DFT results

- GaSiO3 in P-31m: Boltzmann equation in the hybrid HSE06 κL anisotropy (max/min) at 300 K from the HSE06 phonon BTE 1.65, phonon thermal conductivity κph at 300 K in the direction of poorest heat conduction, calculated with HSE06 30.8 W m-1 K-1, average phonon linewidth as a percentage of frequency at 300 K from a BTE calculation at the HSE06 level 0.71 %, mean phonon thermal conductivity at 300 K from Boltzmann transport with the HSE06 hybrid functional 44.09 W m-1 K-1
- Cr2UO6 in P-31m: Boltzmann equation in the hybrid HSE06 (remark: without scattering by spins) κL anisotropy (max/min) at 300 K from the HSE06 phonon BTE 1.09, lattice contribution to the thermal conductivity at 300 K, minimized over direction (Boltzmann equation, HSE06 hybrid functional) 23.81 W m-1 K-1, orientation-averaged phonon thermal conductivity at 300 K calculated with the HSE06 hybrid functional 24.49 W m-1 K-1
- Ba2V3O9 in P2_1: Boltzmann equation in the hybrid HSE06 (remark: without scattering by spins) κL anisotropy (max/min) at 300 K from the HSE06 phonon BTE 1.62, lattice contribution to the thermal conductivity at 300 K, minimized over direction (Boltzmann equation, HSE06 hybrid functional) 0.64 W m-1 K-1, orientation-averaged phonon thermal conductivity at 300 K calculated with the HSE06 hybrid functional 0.85 W m-1 K-1
- MgCr2S4 in Fd-3m: Boltzmann equation in the hybrid HSE06 (remark: without scattering by spins) κL anisotropy (max/min) at 300 K from the HSE06 phonon BTE 1.00, lattice contribution to the thermal conductivity at 300 K, minimized over direction (Boltzmann equation, HSE06 hybrid functional) 22.65 W m-1 K-1, orientation-averaged phonon thermal conductivity at 300 K calculated with the HSE06 hybrid functional 22.7 W m-1 K-1
- CrTiSbO6 in P42nm: Boltzmann equation in the hybrid HSE06 (remark: without scattering by spins) κL anisotropy (max/min) at 300 K from the HSE06 phonon BTE 1.11, lattice contribution to the thermal conductivity at 300 K, minimized over direction (Boltzmann equation, HSE06 hybrid functional) 19.60 W m-1 K-1, mean phonon thermal conductivity at 300 K from Boltzmann transport with the HSE06 hybrid functional 20.35 W m-1 K-1, orientation-averaged phonon thermal conductivity at 300 K for a crystallite size of 50 nm, calculated with the HSE06 hybrid functional 8.6 W m-1 K-1
- Gd6MnPo2 in P-62m: Boltzmann equation in the hybrid HSE06 (remark: without scattering by electrons or spins, k-mesh untested; metallic, and in good metals electrons carry most of the heat; the lattice part leaves out scattering by electrons, so may be too high) κL anisotropy (max/min) at 300 K from the HSE06 phonon BTE 1.32, lattice contribution to the thermal conductivity at 300 K, minimized over direction (Boltzmann equation, HSE06 hybrid functional) 1.02 W m-1 K-1, orientation-averaged phonon thermal conductivity at 300 K calculated with the HSE06 hybrid functional 1.13 W m-1 K-1
- ScMo2O6 in P2_1: Boltzmann equation in the hybrid HSE06 (remark: without scattering by spins) κL anisotropy (max/min) at 300 K from the HSE06 phonon BTE 1.23, lattice contribution to the thermal conductivity at 300 K, minimized over direction (Boltzmann equation, HSE06 hybrid functional) 8.69 W m-1 K-1, mean phonon thermal conductivity at 300 K from Boltzmann transport with the HSE06 hybrid functional 9.61 W m-1 K-1
- Ca2V3O8 in C2/m: Boltzmann equation in the hybrid HSE06 (remark: without scattering by spins, k-mesh untested) κL anisotropy (max/min) at 300 K from the HSE06 phonon BTE 1.22, lattice contribution to the thermal conductivity at 300 K, minimized over direction (Boltzmann equation, HSE06 hybrid functional) 4.68 W m-1 K-1, mean phonon thermal conductivity at 300 K from Boltzmann transport with the HSE06 hybrid functional 5.09 W m-1 K-1, orientation-averaged phonon thermal conductivity at 300 K for a crystallite size of 20 nm, calculated with the HSE06 hybrid functional 2.67 W m-1 K-1
- iron(II) oxide in C2/c: Boltzmann equation in the hybrid HSE06 (remark: without scattering by spins) κL anisotropy (max/min) at 300 K from the HSE06 phonon BTE 1.54, lattice contribution to the thermal conductivity at 300 K, minimized over direction (Boltzmann equation, HSE06 hybrid functional) 6.09 W m-1 K-1, orientation-averaged phonon thermal conductivity at 300 K calculated with the HSE06 hybrid functional 8.15 W m-1 K-1 [observed: FeO (wustite, Fm-3m): thermal conductivity = 10 W/(m K) (296 K)]
- CsNiCrF6 in Imma: Boltzmann equation in the hybrid HSE06 (remark: without scattering by spins) κL anisotropy (max/min) at 300 K from the HSE06 phonon BTE 1.28, lattice contribution to the thermal conductivity at 300 K, minimized over direction (Boltzmann equation, HSE06 hybrid functional) 1.29 W m-1 K-1, mean phonon thermal conductivity at 300 K from Boltzmann transport with the HSE06 hybrid functional 1.50 W m-1 K-1
- Cu3ZnV4O14 in P1: Boltzmann equation in the hybrid HSE06 (remark: without scattering by spins) κL anisotropy (max/min) at 300 K from the HSE06 phonon BTE 2.37, lattice contribution to the thermal conductivity at 300 K, minimized over direction (Boltzmann equation, HSE06 hybrid functional) 0.97 W m-1 K-1, mean phonon thermal conductivity at 300 K from Boltzmann transport with the HSE06 hybrid functional 1.79 W m-1 K-1
- LaCrSbO6 in Cc: Boltzmann equation in the hybrid HSE06 (remark: without scattering by spins) κL anisotropy (max/min) at 300 K from the HSE06 phonon BTE 1.23, lattice contribution to the thermal conductivity at 300 K, minimized over direction (Boltzmann equation, HSE06 hybrid functional) 3.76 W m-1 K-1, orientation-averaged phonon thermal conductivity at 300 K calculated with the HSE06 hybrid functional 4.25 W m-1 K-1
- tetravanadium heptoxide in P-1: Boltzmann equation in the hybrid HSE06 (remark: without scattering by spins) κL anisotropy (max/min) at 300 K from the HSE06 phonon BTE 1.34, lattice contribution to the thermal conductivity at 300 K, minimized over direction (Boltzmann equation, HSE06 hybrid functional) 10.34 W m-1 K-1, orientation-averaged phonon thermal conductivity at 300 K calculated with the HSE06 hybrid functional 12.06 W m-1 K-1
- NdBiO2Br2 in P4mm: Boltzmann equation in the hybrid HSE06+D3 (remark: relaxed again to a c axis 9% shorter than its try's) κL anisotropy (max/min) at 300 K from the HSE06 phonon BTE 5.28, HSE06 coherence fraction κC/(κP + κC) at 300 K 3.73 %, mode-averaged phonon linewidth normalized by frequency at 300 K with the HSE06 hybrid functional 2.2 %, lattice contribution to the thermal conductivity at 300 K, minimized over direction (Boltzmann equation, HSE06 hybrid functional) 0.91 W m-1 K-1, mean phonon thermal conductivity at 300 K from Boltzmann transport with the HSE06 hybrid functional 3.51 W m-1 K-1
- ordered CuGa0.5Al0.5O2 in P-3m1: Boltzmann equation in the hybrid HSE06 κL anisotropy (max/min) at 300 K from the HSE06 phonon BTE 1.67, lattice contribution to the thermal conductivity at 300 K, minimized over direction (Boltzmann equation, HSE06 hybrid functional) 31.03 W m-1 K-1, mode-averaged phonon linewidth normalized by frequency at 300 K with the HSE06 hybrid functional 1.1 %, mean phonon thermal conductivity at 300 K from Boltzmann transport with the HSE06 hybrid functional 38.01 W m-1 K-1
- Ni2Mn3O8 in C2/m: Boltzmann equation in the hybrid HSE06 (remark: without scattering by spins) κL anisotropy (max/min) at 300 K from the HSE06 phonon BTE 1.95, lattice contribution to the thermal conductivity at 300 K, minimized over direction (Boltzmann equation, HSE06 hybrid functional) 16.15 W m-1 K-1, orientation-averaged phonon thermal conductivity at 300 K calculated with the HSE06 hybrid functional 25.7 W m-1 K-1
- Gd3YO6 in R-3: Boltzmann equation in the hybrid HSE06 (remark: without scattering by spins) κL anisotropy (max/min) at 300 K from the HSE06 phonon BTE 1.10, lattice contribution to the thermal conductivity at 300 K, minimized over direction (Boltzmann equation, HSE06 hybrid functional) 9.00 W m-1 K-1, mean phonon thermal conductivity at 300 K from Boltzmann transport with the HSE06 hybrid functional 9.58 W m-1 K-1, orientation-averaged phonon thermal conductivity at 300 K for a crystallite size of 20 nm, calculated with the HSE06 hybrid functional 2.7 W m-1 K-1
- Ni2AuTeO6 in P1: Boltzmann equation in the hybrid HSE06 (remark: without scattering by spins) κL anisotropy (max/min) at 300 K from the HSE06 phonon BTE 1.66, lattice contribution to the thermal conductivity at 300 K, minimized over direction (Boltzmann equation, HSE06 hybrid functional) 4.18 W m-1 K-1, orientation-averaged phonon thermal conductivity at 300 K calculated with the HSE06 hybrid functional 5.7 W m-1 K-1
- Ag3Hg2In3Te8 in P-4: Boltzmann equation in the hybrid HSE06 κL anisotropy (max/min) at 300 K from the HSE06 phonon BTE 1.13, lattice contribution to the thermal conductivity at 300 K, minimized over direction (Boltzmann equation, HSE06 hybrid functional) 1.15 W m-1 K-1, average phonon linewidth as a percentage of frequency at 300 K from a BTE calculation at the HSE06 level 4.90 %, orientation-averaged phonon thermal conductivity at 300 K calculated with the HSE06 hybrid functional 1.25 W m-1 K-1
- ZnMnSi2O6 in C2/c: Boltzmann equation in the hybrid HSE06 (remark: without scattering by spins) κL anisotropy (max/min) at 300 K from the HSE06 phonon BTE 2.44, lattice contribution to the thermal conductivity at 300 K, minimized over direction (Boltzmann equation, HSE06 hybrid functional) 2.68 W m-1 K-1, orientation-averaged phonon thermal conductivity at 300 K calculated with the HSE06 hybrid functional 4 W m-1 K-1
- ZrTiInN in P-3m1: Boltzmann equation in the hybrid HSE06 (remark: without scattering by electrons; metallic, and in good metals electrons carry most of the heat; the lattice part leaves out scattering by electrons, so may be too high) κL anisotropy (max/min) at 300 K from the HSE06 phonon BTE 2.92, lattice contribution to the thermal conductivity at 300 K, minimized over direction (Boltzmann equation, HSE06 hybrid functional) 6.74 W m-1 K-1, orientation-averaged phonon thermal conductivity at 300 K calculated with the HSE06 hybrid functional 15.4 W m-1 K-1
- GdCuS2 in P21/c: Boltzmann equation in the hybrid HSE06 (remark: without scattering by spins) κL anisotropy (max/min) at 300 K from the HSE06 phonon BTE 1.27, lattice contribution to the thermal conductivity at 300 K, minimized over direction (Boltzmann equation, HSE06 hybrid functional) 1.61 W m-1 K-1, orientation-averaged phonon thermal conductivity at 300 K calculated with the HSE06 hybrid functional 1.84 W m-1 K-1
- Y2SiTe in R-3m: Boltzmann equation in the hybrid HSE06 (remark: without scattering by electrons; metallic, and in good metals electrons carry most of the heat; the lattice part leaves out scattering by electrons, so may be too high) κL anisotropy (max/min) at 300 K from the HSE06 phonon BTE 1.06, lattice contribution to the thermal conductivity at 300 K, minimized over direction (Boltzmann equation, HSE06 hybrid functional) 12.24 W m-1 K-1, mean phonon thermal conductivity at 300 K from Boltzmann transport with the HSE06 hybrid functional 12.49 W m-1 K-1
- Ni3V2O8 in Cmce: Boltzmann equation in the hybrid HSE06 (remark: without scattering by spins) κL anisotropy (max/min) at 300 K from the HSE06 phonon BTE 1.33, lattice contribution to the thermal conductivity at 300 K, minimized over direction (Boltzmann equation, HSE06 hybrid functional) 8.73 W m-1 K-1, orientation-averaged phonon thermal conductivity at 300 K calculated with the HSE06 hybrid functional 10.02 W m-1 K-1